DFT results

| crystal | space group | theory | remark | result |
|---|---|---|---|---|
| ZnCdCaTe$_{2}$Se | C2 | r2SCAN+rVV10 | - | hole eff. mass (directional harmonic avg.) 1.107 m_e |
| ordered Cd$_{0.25}$Hg$_{0.5}$Mg$_{0.25}$Te | I$\bar{4}$ | r2SCAN+D3(BJ)-ATM | - | hole eff. mass (directional harmonic avg.) 0.183 m_e |
| CuAlSnS4 | I-4 | r²SCAN | - | hole eff. mass (directional harmonic avg.) 0.665 m_e |
| ordered ZnS$_{0.25}$Te$_{0.75}$ | P3m1 | HLE17 | - | hole eff. mass (directional harmonic avg.) 0.355 m_e |
| ZnCsAs | P$\bar{6}$m2 | rMGGAC | doubtful | hole eff. mass (directional harmonic avg.) 0.255 m_e |
| RbKTl2Br2Cl2 | P2/m | PBEsol | doubtful | hole eff. mass (directional harmonic avg.) 1.120 m_e |
| Ca2NF | Fd-3m | PBEsol | doubtful | hole eff. mass (directional harmonic avg.) 2.914 m_e |
| PbCa$_{2}$SrSe$_{4}$ | P2/m | GLLB-SC | - | hole eff. mass (directional harmonic avg.) 0.866 m_e |
| MnK$_{2}$Cl$_{4}$Br$_{2}$ | I4/mmm | r2SCAN+SOC | - | hole eff. mass (directional harmonic avg.) 1.373 m_e; maximum local spin moment 3.132 μ_B; maximum absolute local orbital moment 0.004 μ_B |
| ordered Cs$_{0.5}$K$_{0.5}$NaS | P4mm | mBJ | - | hole eff. mass (directional harmonic avg.) 2.140 m_e |
| Ag2CuPSe4 | I-4 | HSE06 | doubtful | hole eff. mass (directional harmonic avg.) 0.765 m_e |
| Ti$_{2}$Ba$_{3}$O$_{7}$ | I4/mmm | r²SCAN | doubtful | hole eff. mass (directional harmonic avg.) 5.254 m_e |
| Ca2AuP | Fm-3m | LDA | doubtful: the gap is so narrow that the bands may be inverted | hole eff. mass (directional harmonic avg.) 0.064 m_e |
| ordered Cs$_{0.5}$Rb$_{1.5}$AuBi | Pm | mBEEF | - | hole eff. mass (directional harmonic avg.) 1.435 m_e |
| Hg$_{6}$Se$_{5}$S | C2 | r2SCAN+D3(BJ) | - | hole eff. mass (directional harmonic avg.) 3.019 m_e; maximum zone-centre vibrational frequency of the computational cell 324.5 cm^-1; mixing energy relative to HgSe and HgS in the P3221 structure 2.376 meV atom⁻¹ |
| AlLaCO | R$\bar{3}$m | PBEsol | - | hole eff. mass (directional harmonic avg.) 0.756 m_e; shear modulus (VRH average) 77.21 GPa; aggregate Young's modulus Y (VRH) 195.3 GPa; elastic tensor component C$_{11}$ 226.4 GPa; elastic tensor component C$_{12}$ 82.55 GPa |